Computed values

ScBa$_{2}$O$_{3}$Cl (space group P4/nmm); r²SCAN; average net Bader charge per Ba atom: 1.54 e; average net Bader charge per Sc atom: 2.01 e; average net Bader charge per O atom: -1.43 e; average net Bader charge per Cl atom: -0.82 e
ScB$_{2}$C$_{2}$ (space group Pbam); r²SCAN; single-crystal elastic constant C44: 94.7 GPa; single-crystal elastic constant C55: 85.3 GPa; single-crystal elastic constant C66: 271 GPa
RhRuY$_{4}$ (space group C2/c); r²SCAN; principal EFG component V$_{zz}$ at the Ru site: -12.9 ×10²¹ V/m²; η$_{Q}$(Ru): 0.18; absolute value of the nuclear quadrupole coupling constant of ruthenium: 144 MHz; position of the highest-frequency peak in the ruthenium NQR spectrum: 42.9 MHz; principal EFG component V$_{zz}$ at the Rh site: 7.37 ×10²¹ V/m²; η$_{Q}$(Rh): 0.59
ZrH$_{2}$Cl$_{6}$ (space group C2/c); r²SCAN+rVV10; principal EFG component V$_{zz}$ at the Zr site: -3.04 ×10²¹ V/m²; η$_{Q}$(Zr): 0.05; absolute value of the nuclear quadrupole coupling constant of zirconium: 13.0 MHz; position of the highest-frequency peak in the zirconium NQR spectrum: 3.88 MHz; principal EFG component V$_{zz}$ at the H site: 2.32 ×10²¹ V/m²; η$_{Q}$(H): 0.02
Ru$_{3}$Ta$_{2}$Y (space group P4/mmm), 99Ru nuclear gamma resonance (NGR) spectrum; r²SCAN; mean isomer shift δ with respect to metallic ruthenium: -0.03 mm/s
Pd$_{3}$Ge (space group Pm-3m); r²SCAN; absorptive part of the interband relative permittivity at 0.5 eV: 38; absorptive part of the interband relative permittivity at 0.75 eV: 37; absorptive part of the interband relative permittivity at 1 eV: 36; absorptive part of the interband relative permittivity at 1.25 eV: 40; absorptive part of the interband relative permittivity at 1.5 eV: 48; absorptive part of the interband relative permittivity at 2 eV: 48
AlZnNi$_{6}$ (space group P4/mmm); r²SCAN; E$_{form}$: -0.26 eV atom⁻¹
ZnPd$_{3}$Ca$_{2}$Ge$_{4}$ (space group P-4m2); r²SCAN; density of states at the Fermi energy: 0.41 per eV per atom
GaMg$_{5}$ (space group Cmmm); r²SCAN; intraband plasma frequency: 7.39 eV; √⟨v_F²⟩: 10.9 ×10⁵ m/s; resistivity–mean free path product (ρλ): 10.1 ×10⁻¹⁶ Ω m²; lowest Drude plasma frequency: 7.33 eV; maximum plasma frequency: 7.48 eV; ρ$_{0λ}$ along the best axis: 9.99 ×10⁻¹⁶ Ω m²
Y$_{4}$SiPS$_{2}$ (space group P2/m); r²SCAN; B$_{0}$: 84 GPa
Ti$_{6}$O (space group Cmmm); r²SCAN; nearest-neighbour bond length d(Ti–O): 2.04 angstrom; shortest Ti–Ti bond length: 2.55 angstrom
GaTl$_{3}$Na$_{2}$Br$_{6}$ (space group C2/m); r²SCAN+rVV10; nearest-neighbour bond length d(Na–Br): 2.95 angstrom; nearest-neighbour bond length d(Ga–Br): 3.07 angstrom; nearest-neighbour bond length d(Tl–Br): 3.22 angstrom